Computed values

1. CuNi2Ag3Al2 in Pmm2: N12 (remark: doubtful: it includes the strain energy of another functional's geometry) formation energy referenced to the Pmm2 phases of Cu3Ag3Al2 and Ni3Ag3Al2 -7.485 meV atom⁻¹